Computed values

Ta$_2$MoB$_4$ (No. 71) was studied in r²SCAN+SOC, where its mean density of states in a window of roughly ±0.2 eV centred on E$_F$ equals 0.328 states/eV per atom.
PbCO2Cl (C2/m) (-1% biaxial strain in the (010) plane) was studied in vdW-DF-C09, where its strain energy E$_s$ equals 1.164 meV per atom and its mean in-plane stress σ$_∥$ (positive = tensile) equals -1.182 GPa.
Sr4Cl3FAt4 (I-42m) was studied in DD-r²SCANH, where its theoretical electronic band gap equals 5.23 eV.
orthorhombic Ag₂ZnGeS₂Te₂ (Fmm2) was studied in PBEsol, where its heat of formation equals -0.19 eV per atom.
BaCa2SeO6 (R-3) (+2% biaxial strain in the (0001) plane, other dimensions held) was studied in HLE16, where its theoretical electronic band gap equals 2.61 eV.
Sn$_2$Ge$_3$SiN$_8$ (No. 160) (-1.5% [0001] uniaxial strain) was studied in PBEsol, where its strain energy E$_s$ equals 3.134 meV per atom and its stress along the uniaxial loading direction (positive for tension) equals -6.234 GPa.
LaAgNiZn (R3m) was studied in PET-OMat-S (machine-learned potential) (remark: without LO-TO splitting), where its maximum zone-center phonon frequency (no LO-TO splitting) equals 185 cm^-1.
stannite copper zinc germanium sulfide (-1% biaxial strain parallel to (001)) was studied in mBEEF, where its theoretical electronic band gap equals 0.95 eV. Experiment gives unstrained Cu2ZnGeS4 (stannite, I-42m) a band gap of 2.25 eV (300 K, direct).